First-principles data

With DFT (PBEsol), we obtain for Ti2InN MAX phase (10-10) (5.3 Å film) a surface energy of 2.22 J/m².